With HSE, we obtain for Sc on Mg's site in MgZn7Se8 [F-43m] (an ordered alloy) a Sc–Se nearest-neighbour bond length for charge +1 of 2.56 Å and a displacement of Sc from the lattice site in charge state +1 of 0.03 Å.